With DD-RSH-CAM, we obtain for a neutral Mo-on-Hg antisite in HgMoO4 (C2/c) (24-atom cell) a theoretical energy gap between occupied and unoccupied states of 0.000 eV, a cell spin magnetic moment of 2 Bohr magnetons and a maximum local spin moment of 2.502 Bohr magnetons.